Computed values

DFT-r2SCAN run on MoP (space group P-6m2), dissolved Pt, rich limits set by the pure elements or spontaneous vacancies, ignoring other compounds (remark: this method missed its lab check) finished: equilibrium activation energy for diffusion by the P vacancy mechanism, relative to its most stable site (Mo-rich limit) = 3.35 eV, equilibrium activation energy for diffusion by the P vacancy mechanism, relative to its most stable site (P-rich limit) = 7.15 eV